Task: estimate the r²SCAN result for K3MnH5 (I4/mcm).
Answer: bulk over shear modulus 1.40, longitudinal sound speed 4.25 km/s, transverse sound speed 2.57 km/s, mean sound speed 2.84 km/s, Debye temperature 321 K and minimum lattice thermal conductivity 0.75 W/(m K)

Task: estimate the r²SCAN result for Ti2TaGe (P4/mmm) (remark: metallic, and in good metals electrons carry most of the heat).
Answer: bulk over shear modulus 3.21, longitudinal sound speed 4.89 km/s, transverse sound speed 2.29 km/s, mean sound speed 2.58 km/s, Debye temperature 303 K and minimum lattice thermal conductivity 0.82 W/(m K)